Formula & Space group & System & Functional & Remark & Result \\
\hline
removal of OH from gaseous WO(OH) to leave WO & - & - & PBE0-D3(BJ)//ωB97X-D3(BJ) & not checked against measurements; a ground state's spin is unsure & bond dissociation energy at 0 K 4.99 eV \\
copper (Cu) & Fm-3m & substrate-free layer, 0.72 nm thick, parallel to the (100) plane, 4 layers of atoms, upper face decorated with ordered nitrogen adatoms (7.8 nm⁻²), J ∥ [011], T = 300 K & r2SCAN & not checked against measurements; the adsorbed layer is unstable against desorbing as molecules & ballistic conductance per width 4.93 G₀/nm; ballistic conductance per cross-sectional area 0.534 ×10¹⁵ S/m²; ratio to the bulk's ballistic conductance per area 0.455; ratio to the bulk's conductivity (at the same constant relaxation time) 0.330; ratio to the clean film's ballistic conductance (along the same crystal direction) 0.435 \\
alpha-cristobalite SiO$_{2}$ (101) surface carrying 4.9 × 10¹⁴ NH$_{2}$/cm² & - & gain peak (mostly the antisymmetric C-H stretch of CH3 bonded to Si) in the infrared difference spectrum (after less before, reacting groups only, field normal to the surface, 20 cm-1 line width) of the step N-H* + SiMe3(NMe2) → N-SiMe3* + HNMe2, 1.6 nm² supercell & r²SCAN+rVV10 & such values missed their lab check in r2SCAN+rVV10; one of several forms of this termination; the product may have lower forms & harmonic wavenumber 3096 cm-1 \\
α-Al2O3 & R-3c & Zr on Al's site, in its lowest form at each charge & DD-r²SCAN & not checked against measurements & lowest principal value of the elastic dipole (positive if it expands the crystal) (charge +1, Fermi level at the valence band top) 17.0 eV; middle principal value of the elastic dipole (positive if it expands the crystal) (charge +1, Fermi level at the valence band top) 17.0 eV; highest principal value of the elastic dipole (positive if it expands the crystal) (charge +1, Fermi level at the valence band top) 19.6 eV \\
monoclinic HfO2(010) between W(110) electrodes with 5.6 more O per nm² & - & O atom (bonded to 1 Al at 1.87 Å, 2 Hf at 2.06 to 2.15 Å and 1 W at 2.59 Å; bonded to the added Al; 1.7 Å into the monoclinic HfO2(010) from the electrode's outer plane) at Al on W's site (in the electrode's outer plane) in a stack & r²SCAN ΔSCF & atoms' shifts narrowly missed their lab check; one small model of the interface; the shift's zero is unsure by a few tenths of an eV & core-level O 1s binding-energy shift (relative to the mean line 3 to 5.5 Å from the metal in the monoclinic HfO2(010) without the defect) -0.25 eV \\
gas-phase dissociation BMe(AsH3)⁺ → BMe⁺ + AsH3 & - & - & ωB97M-V//ωB97X-D3(BJ) & not checked against measurements & dissociation energy at 0 K 2.23 eV \\
bare Pt(111) & - & MoCl5 adsorbed on a full inhibitor layer of aniline (bound by aniline → aniline*; 1.8 per nm²), 1.67 nm² cell, gas at 10 Pa & transition-state theory on optB88-vdW//r²SCAN+rVV10 & not checked against measurements; with estimated vibrations & log10 of the equilibrium fractional coverage by the intact molecule, ignoring reactions (400 °C) 0.0 \\
isolated system of one neutral rubidium atom and one neutral barium atom & - & lowest electronic state found, classical scattering, repulsive part of the potential, vs. center-of-mass energy & scalar-relativistic LDA & not checked against measurements & momentum-transfer cross section (at 100 eV) 6.00 Å²; momentum-transfer cross section (at 300 eV) 3.58 Å²; momentum-transfer cross section (at 1000 eV) 1.88 Å²; momentum-transfer cross section (at 3000 eV) 0.994 Å² \\
substitutional point defect Se_N in an unsupported h-BN monolayer & - & - & HSE06 & the conduction band edge is a weakly bound state; such values missed their lab check & transition level below conduction band (+1/0) 2.57 eV; transition level below conduction band (0/-1) 1.17 eV \\
diniobium nitride (Nb$_{2}$N) & P-31m & copper diffusing by the vacancy mechanism, Nb sublattice, paired with V_Nb, rich limits at the elemental references or the onset of spontaneous vacancy formation, other compounds not considered & r2SCAN & this method missed its lab check; diffusion in real samples may be far faster & activation energy of diffusion with equilibrium vacancies (Nb-rich) 5.59 eV; activation energy of diffusion with equilibrium vacancies (N-rich) 4.01 eV \\
Ge-H oxidation of Ge(OH)$_{3}$-H by HO$_{2}$⁻(aq) & - & with 3 extra water molecules treated explicitly, 1 mol L⁻¹ etchant, oxidation via a multistep mechanism & ωB97M-V/SMD//B3LYP-D4 & this method missed its lab check & Gibbs energy of the reactant complex relative to the separated reactants (25 °C) -1.0 kJ/mol; Gibbs energy of the first transition state relative to the separated reactants (Ge-O forms, 25 °C) 19.9 kJ/mol; Gibbs energy of the intermediate relative to the separated reactants (adduct, 25 °C) -1.3 kJ/mol; Gibbs energy of the product complex relative to the separated reactants (25 °C) -373.5 kJ/mol \\
Al(CH$_{3}$)$_{2}$Cl$_{2}$* + TaCl$_{4}$* -> Ta(CH$_{3}$)Cl$_{4}$* + Al(CH$_{3}$)Cl$_{2}$* on Al-terminated Al$_{3}$Ta (110) & - & - & r²SCAN+rVV10//rev-vdW-DF2 & this method puts whole depositions too far uphill; the program warned about an electronic state & reaction energy (each species adsorbed separately) 0.21 eV \\
H-adsorbed NiAl(111) (CsCl prototype, Al-terminated, one adsorbate atom per supercell) & - & slab cell with in-plane area A = 128 Å^2 & LAK + Boltzmann transport & the same calculation in r2SCAN missed its lab check on pure metals & diffuseness 1 - p of electron scattering (share of drift momentum lost, 0 if specular) 0.761; added resistivity times thickness per surface of a thick film 12.07 μΩ cm nm; diffuse-scattering cross-section per defect -2.2 Å²; rise in resistivity times thickness over the clean surface's, scaled to one defect per nm² -0.34 μΩ cm nm \\
Al$_{2}$SiO$_{5}$ (amorphous) & - & reaction Al-O + HF → Al-F + H-O of one molecule with one Al-O bond, breaking one 1.7 Å bond picked so that both TS and product lie low in energy, where the target Al has 4 bonds to O and the outgoing O has 2 to Al meeting at 126° & r²SCAN on r²SCAN+rVV10 geometries & the same calculation in r2SCAN+rVV10 missed its lab check on reaction energies; a learned potential made the glass; other bonds change too; the search is unsure in glasses with a metal; the molecule falls apart with no barrier; the attacked bond doesn't fully break & reaction energy (from the free gas and the empty glass, negative if favourable) -1.98 eV \\
a-Ga$_{2}$O$_{3}$ & - & Ga atom (bonded to 5 O at 1.86 to 2.24 Å), melt-quench model no. 2, without defects & HSE06 on r²SCAN geometries & such values missed their lab check; a learned potential made the glass & quadrupole coupling C_Q of ⁷¹Ga 10.7 MHz \\
Pd$_{5}$B$_{2}$ & C2/c & r2SCAN-relaxed structure, b < c < a & r²SCAN + Boltzmann transport with a constant mean free path & not checked against measurements & transverse orbital magnetoresistance Δρ/ρ (averaged over three axes, with field times mean free path at 100 T nm) 2.7 %; transverse orbital magnetoresistance Δρ/ρ (averaged over three axes, with field times mean free path at 1000 T nm) 59 %; longitudinal orbital magnetoresistance Δρ/ρ (averaged over three axes, with field times mean free path at 100 T nm) 1.3 %; longitudinal orbital magnetoresistance Δρ/ρ (averaged over three axes, with field times mean free path at 1000 T nm) 26 % \\